Computed values

- NiPt2Co [No. 47], (110) slab, 4.4 Å film: DFT-PBE average DOS within approximately ±0.2 eV of the Fermi level 1.569 states/eV per atom, electron spin polarization in an energy window around EF -58.50 %, largest local magnetic moment (spin contribution) 2.049 μ_B
- CaSrSi [No. 62], (001) slab, 18.0 Å film: DFT-PBEsol surface energy γ 0.71 J/m^2
- ScCu3 [I4/mmm], (100) surface, 5.9 Å film: DFT-PBE surface energy γ 1.32 J/m^2
- ordered Hg0.4Zn0.6S0.8Se0.2 [No. 44]: DFT-PBEsol (remark: without LO-TO splitting) highest Γ-point phonon frequency 305 cm-1